Simulation summary

Compound & Symmetry & Theory & Frequency of the softest zone-centre optic mode with a machine-learning interatomic potential (negative when imaginary) [cm⁻¹] & ω$_{max}$(Γ) (MLIP, no LO-TO splitting) [cm⁻¹] & Lowest phonon frequency at cell-doubling wavevectors from a machine-learning potential (negative if imaginary) [cm⁻¹] & Most negative phonon frequency (MLIP, 0 if no imaginary modes) [cm⁻¹] & Upper limit of the phonon spectrum predicted by an ML potential [cm⁻¹] & Average phonon frequency from a machine-learning interatomic potential [cm⁻¹] \\
\hline
K3ScBr6 & R-3 & a learned potential, harmonic, on a structure that the potential relaxed and DFT didn't & 39 & 248 & 7 & 0 & 291 & 107 \\